First-principles data

We ran rev-vdW-DF2//r2SCAN+rVV10 on the reaction O-SiH(NMe2)2* + NH2 → O-SiH(NMe2)(NMeCH2)* + NH3 (hydrogen abstraction by a radical; following O-H* + SiH(NMe2)3 → O-SiH(NMe2)2* + HNMe2; the grafted Si is bonded to one O of the surface) on α-cristobalite SiO2(101) with 4.9 single silanols per nm² (1.63 nm² cell) (remark: not checked against measurements; depends by tenths of an eV on whether the radical is hydrogen-bonded; depends on whether the radical takes a hydrogen bond) and found that its activation barrier (from the adsorbed state) is 0.02 eV, its transition-state energy (relative to the separated reactants) is -0.25 eV, its reverse barrier (from the adsorbed products) is 0.70 eV and its overall barrier (largest rise from any state to a later one, desorption included) is 0.17 eV.

We ran ωB97M-V with measured sublimation enthalpies on the reaction Mo(CH2CHCH2)Cp(CO)2(g) + 3 chd(g) → Mo(s) + 3 C6H6(g) + 8/3 CH3CHCH2(g) + 2 CO(g) (chd: 1,3-cyclohexadiene) (remark: this method missed its lab check) and found that its reaction enthalpy at 298 K is -1.58 eV.

When the elementary step O2* → 2O* on Ru(0001) in the presence of 5.9 C2H5* per nm² (1.02 nm² cell) is calculated with harmonic transition-state theory on rev-vdW-DF2 (remark: this method missed its lab check on clean surfaces' barriers; no saddle was found on the path), the log10 of the backward rate constant in s⁻¹ (300 °C, per site at unit coverages) is -20.6.

We ran r²SCAN on the β-Sn STGB with boundary plane (201) and tilt axis [010] (remark: r2SCAN puts another bulk phase lower; a lower structure may exist; may depend on the cell's size; the boundary is a wide layer) and found that its radius of the largest interstitial hole, to the nearest nucleus is 2.62 Å.

When Sn on Hf's site next to a vacancy of O in monoclinic HfO2 (P21/c) (charge +1, spin 1/2, on the O site with 3 Hf at a mean 2.08 Å, about C1 symmetry) is calculated with PBEsol on HSE06 geometries (remark: this charge is never the stable one), the net spin on all the Hf atoms is 0.12 electrons, the net spin on all the O atoms is 0.52 electrons and the net spin on all the Sn atoms is 0.36 electrons.

We ran rev-vdW-DF2 on solid Ga2(C2H6NO)2(Me)4 (C2H6NO has SMILES CN(C)[O-]) (molecular crystal, space group P21/c, 2 formula units per primitive cell) (remark: this method missed its lab check on differences between like compounds; melting and decomposition are ignored; this method overstates metal-organics' vapor pressures, on average over tenfold; this functional's sublimation energies depend on the pseudopotentials) and found that its log10 of the vapor pressure in Pa (25 °C) is -0.4, its log10 of the vapor pressure in Pa (75 °C) is 2.0, its log10 of the vapor pressure in Pa (125 °C) is 3.9 and its sublimation temperature at a vapor pressure of 1 Torr is 350 K.

When the gas-phase dissociation Ti(NMe2)2(OH) → Ti(NMe2)(OH) + NMe2 is calculated with ωB97M-V//ωB97X-D3(BJ) (remark: not checked against measurements), the bond dissociation energy at 0 K is 3.51 eV.

When the hydrogen–vacancy complex (H_i–v_O) in hexagonal GeO2 (charge 0, spin 1/2, about C1 symmetry, nucleus: O with 1 H at 0.98 Å and 2 Ge at 1.80 to 2.17 Å, 3.75 Å from the atom with the most spin) is calculated with r2SCAN on HSE06 geometries (remark: this charge is never the stable one), the quadrupole coupling eQVzz/h of ¹⁷O is 8.17 MHz and the net spin on the atom (in its Voronoi cell) is 0.018 electrons.

When an In atom (bonded to 5 O; 2.74 Å from the defect) at interstitial H (charge +1; as a hydroxyl; nearest metals In at 2.5 Å, Ga at 2.6 Å, In at 2.7 Å, In at 2.7 Å and In at 2.8 Å) in non-crystalline In–Ga–Zn oxide with [In]:[Ga]:[Zn] = 3:1:1 is calculated with r²SCAN (remark: not checked against measurements; a learned potential made the glass; without the cell's charged background, about 0.2 eV higher per unit of positive charge; with the core hole its sign may differ), the initial-state In 1s binding-energy shift (relative to its element's mean in the defect-free film) is 0.67 eV and the initial-state In 1s binding-energy shift (relative to the same atom without the defect) is 0.31 eV.

When the band of the scissor of SiH2 bonded to two Si (one mode per cell) at the reacting site after the step SiH2(g) → SiH2* (at the two atoms of one dimer (bare Si and bare Si)) on adsorbate-free Si(001)-(2x1) (2.4 nm² cell) is calculated with PBEsol (remark: the product may have lower forms), the harmonic wavenumber is 829 cm-1.

When the gas-phase electron-impact reaction e + Co(SiCl3)(CO) → Co(SiCl3)⁺ + CO + 2e with rearrangement of the cation is calculated with ωB97M-V//ωB97X-D3(BJ) (remark: not checked against measurements; a ground state's spin is unsure), the thermochemical threshold energy at 0 K is 9.26 eV.

We ran r2SCAN-D4//ωB97X-D3(BJ) on the gas-phase abstraction Zn(CH3)2 + CH3 → Zn(CH2)(CH3) + CH4 and found that its reaction enthalpy at 298 K is -18.8 kJ/mol.

We ran rev-vdW-DF2 on Co(Me-amd)2 adsorbed on Co(0001) (Me-amd: N,N'-dimethylacetamidinate) and found that its zero-point energy change on adsorption is 0.06 eV, its net Bader charge on the adsorbate is -0.65 e, its work function change on adsorption (one adsorbate per 1.33 nm²) is -1.70 eV and its highest harmonic wavenumber of the adsorbate is 3033 cm-1.

When the gas-phase dissociative ionization e⁻ + Mo(cod)(CO)4 → Mo(CO)4 + cod⁺ + 2 e⁻ (cod: 1,5-cyclooctadiene) is calculated with B2GP-PLYP-D3(BJ)//ωB97X-D3(BJ) (remark: not checked against measurements), the thermochemical threshold energy at 0 K is 11.10 eV.

We ran r2SCAN+rVV10 on the reaction O-H* + SiMe3(NMe2) → O-SiMe3* + HNMe2 (first ligand exchange) on β-Si3N4(0001) with 6.0 OH and 6.0 NH per nm² (1.50 nm² cell) (remark: this method missed its lab check on barriers) and found that its activation barrier (from the adsorbed state) is 0.56 eV, its transition-state energy (relative to the separated reactants) is -0.37 eV, its reverse barrier (from the adsorbed products) is 1.44 eV and its overall barrier (largest rise from any state to a later one, desorption included) is 0.90 eV.

When an In atom (neighbours O at 2.13, 2.18, 2.19, 2.20 and 2.60 Å; nearest metal Zn at 3.06 Å; 2.04 Å from the defect) with the most spin in its sphere at an O vacancy holding one H (charge 0; as H on metal; the missing O was bonded to 2 In, 1 Ga and 1 Zn; nearest metals In at 2.0 Å, In at 2.0 Å, In at 2.6 Å, In at 3.3 Å and Ga at 3.5 Å) in non-crystalline In–Ga–Zn oxide with [In]:[Ga]:[Zn] = 5:1:3 is calculated with HSE06 on r2SCAN geometries (remark: a learned potential made the glass; the structure isn't a minimum in HSE06; it may ionize in a larger cell; this form is never the stable one in HSE06), the net s spin on the atom (in its PAW sphere) is 0.110 electrons, the net p spin on the atom (in its PAW sphere) is 0.045 electrons and the net d spin on the atom (in its PAW sphere) is 0.008 electrons.

We ran RPBE//rev-vdW-DF2 on the (001) surface of Rh2Si (Pnma) (outer planes as cut: Rh/Rh/Si/Rh at depths of 0.0/1.0/1.3/2.0 Å, axes: 5.5 × 3.9 × 7.4 Å) (remark: not checked against measurements) and found that its work function is 4.14 eV.

When Sn on Ga's site with added F near the interface of amorphous SiO2 on amorphous InGaZnO4 (model 2) (6.3 Å into the amorphous InGaZnO4 from interface 1) is calculated with HISS (remark: one site in one model; includes a wider rearrangement of the stack; not checked against measurements), the passivation reaction energy (negative if exothermic) exchanging atoms with F2 molecules (Fermi level at mid-gap of amorphous InGaZnO4) is -2.33 eV and the passivation reaction energy (negative if exothermic) from HF, releasing 1/2 H2 (Fermi level at mid-gap of amorphous InGaZnO4) is 0.71 eV.

We ran rev-vdW-DF2 on r2SCAN+rVV10 geometries on one Cr atom on a free-standing 1H-MoSe2 sheet with an isolated Mo vacancy (remark: the same calculation in r2SCAN+rVV10 missed its lab check) and found that its binding energy (at its deepest site, against the free atom, positive if bound) is 9.49 eV and its energy relative to an adatom on the pristine sheet (at its deepest site) is -8.35 eV.

When an O atom (bonded to 3 In; to 3 In and 1 Zn without the defect; 2.76 Å from the defect) at an O vacancy holding two H (charge 0; as two H on metals; the missing O was bonded to 1 In and 2 Zn; nearest metals Zn at 2.2 Å, In at 2.2 Å, Zn at 2.4 Å, In at 2.9 Å and Zn at 3.2 Å) in non-crystalline In–Ga–Zn oxide with [In]:[Ga]:[Zn] = 2:1:3 is calculated with r²SCAN (remark: not checked against measurements; a learned potential made the glass; with the core hole its sign may differ), the initial-state O 1s binding-energy shift (relative to its element's mean in the defect-free film) is -0.62 eV and the initial-state O 1s binding-energy shift (relative to the same atom without the defect) is -0.16 eV.

We ran transition-state theory on optB88-vdW//r2SCAN+rVV10 (no better than guessing on published processes) on the initial uptake of TaCl5 after the inhibitor aniline (100 Pa; a full layer wherever it stays) on bare W(110) versus amorphous Si3N4 with 4.3 NH2 and 4.3 NH per nm² (precursor at 10 Pa) (remark: r2SCAN+rVV10 missed its lab check on sticking probabilities; first steps on ideal surfaces, not a film's selectivity; one patch of a glass that a learned potential made; the slab has a lower form; this approach missed its lab check on selectivity; uptake on W(110) may be too high) and found that its log10 of the uptake rate on W(110) over that on Si3N4 (250 °C) is 0.0, its log10 of the uptake rate on W(110) over that on Si3N4 (400 °C) is 0.0 and its log10 of the uptake rate on W(110) over that on Si3N4 (550 °C) is 0.1.

When an O atom (bonded to 2 Ga and 1 Zn; 3.23 Å from the defect) at interstitial H (charge +1; as a hydroxyl; nearest metals Zn at 2.6 Å, In at 2.6 Å, In at 2.7 Å, Ga at 3.3 Å and Ga at 3.6 Å) in low-density a-InGaZnO4 (ρ = 4.75 g/cm³) is calculated with r²SCAN (remark: such values missed their lab check; a learned potential made the glass; includes a lasting rearrangement of the glass), the quadrupole coupling C_Q of ¹⁷O is 4.02 MHz and the field-gradient asymmetry η is 0.33.

We ran PBEsol on the step along [1-10] on the (110) surface of cubic W (#229) (unreconstructed, one layer high, from the vicinal (3 3 -2) surface with terraces 4.7 Å wide, for the W atom with 13 neighbours within 3.28 Å) and found that its outward displacement from the bulk site (normal to the vicinal surface) is 0.09 Å, its mean change in its bond lengths from the bulk is -0.7 % and its centre of its occupied d states (relative to the Fermi level) is -2.85 eV.

When an O atom (of a hydroxyl; neighbours Ga at 2.01 Å (which has 5 O), Zn at 2.14 Å (4 O), In at 2.33 Å (6 O); H at 0.985 Å; 0.98 Å from the defect) at interstitial H (charge +1; as a hydroxyl; nearest metals Ga at 2.5 Å, Zn at 2.7 Å, In at 2.8 Å, Ga at 3.4 Å and Ga at 3.4 Å) in non-crystalline In–Ga–Zn oxide with [In]:[Ga]:[Zn] = 1:3:2 is calculated with r²SCAN (remark: such values missed their lab check; a learned potential made the glass), the quadrupole coupling C_Q of ¹⁷O is -5.05 MHz and the field-gradient asymmetry η is 0.32.

We ran HSE06//r2SCAN+rVV10 on the removal of one surface atom as TiF4(g) on initially bare anatase TiO2(101), after adsorbing 7.8 HF per nm² (1.16 nm² cell) (remark: not checked against measurements; a rebuilt layer, which a real surface needn't reach; an upper bound) and found that its removal energy (at the easiest site found, with any ligands taken from the surface) is 2.91 eV.

We ran HSE06-D3//r2SCAN+rVV10 on CF2 on Ge(100)-(2×1) with each dimer atom capped by a single Cl (coverage 0.78 per nm², intact) (remark: not checked against measurements; distant slab atoms move, so it may depend on the cell's size; at best metastable, as a reacted form is lower in r2SCAN+rVV10; a bond of the surface opens) and found that its adsorption energy (negative if bound) is -0.32 eV.

We ran HISS on V_O + H near the interface of a-HfO2 on a-InGaZn4O7 (0.1 Å into the amorphous InGaZn4O7 from interface 2) (remark: one site in one model; shallow levels aren't counted; the passivant doesn't stay bonded at the defect; includes a wider rearrangement of the stack; its depth differs with its charge) and found that its stable charge across the gap of amorphous InGaZn4O7 is 3 e.

When Au2Pb (Fd-3m) (r2SCAN structure) is calculated with HSE06 + Boltzmann transport with a constant mean free path (remark: the same calculation in r2SCAN missed its lab check), the ordinary weak-field Hall coefficient at 295 K (negative if electron-like) is -13.5 ×10⁻¹⁰ m³/C.

We ran transition-state theory with Eckart tunneling on CCSD(T)//ωB97X-D3(BJ) on CrO2Cl2 + Si2H6 → CrO2(SiH3)Cl + SiH3Cl (silylation, gas phase) (remark: not checked against measurements; its basis overbinds saddles with such heavy atoms, so the barrier is probably too low) and found that its log10 of the rate constant in cm³ molecule⁻¹ s⁻¹ (100 °C, high-pressure limit) is -33.6, its log10 of the rate constant in cm³ molecule⁻¹ s⁻¹ (200 °C, high-pressure limit) is -29.6, its log10 of the rate constant in cm³ molecule⁻¹ s⁻¹ (300 °C, high-pressure limit) is -27.0 and its log10 of the rate constant in cm³ molecule⁻¹ s⁻¹ (400 °C, high-pressure limit) is -25.1.

When Au2 cluster adsorbed on clean TiN(100) (unreacted with the surface) is calculated with RPBE (remark: the same calculation in r2SCAN+rVV10 missed its lab check), the energy of the heaped or upright form less the flat-lying form is 0.43 eV.

We ran transition-state theory with Eckart tunneling on r2SCAN-D4//ωB97X-D3(BJ) on TiF4 + SiH4 → Ti(SiH3)F3 + HF (silylation, gas phase) (remark: not checked against measurements) and found that its log10 of the rate constant in cm³ molecule⁻¹ s⁻¹ (100 °C, high-pressure limit) is -39.5, its log10 of the rate constant in cm³ molecule⁻¹ s⁻¹ (200 °C, high-pressure limit) is -33.7, its log10 of the rate constant in cm³ molecule⁻¹ s⁻¹ (300 °C, high-pressure limit) is -29.9 and its log10 of the rate constant in cm³ molecule⁻¹ s⁻¹ (400 °C, high-pressure limit) is -27.1.

We ran rev-vdW-DF2//r2SCAN+rVV10 on the reaction Ga* + 3 F* + C2H6(g) → Ga vacancy + GaF2(C2H5)(g) + HF(g) at a top Ga atom (originally bonded to 3 F and 2 O) on fluorinated β-Ga2O3(010), with 11.6 F per nm² (1.37 nm² cell) (remark: r2SCAN+rVV10 missed its lab check on which materials etch; the surface is metastable, as it has a lower form) and found that its overall reaction energy per atom removed is 4.48 eV.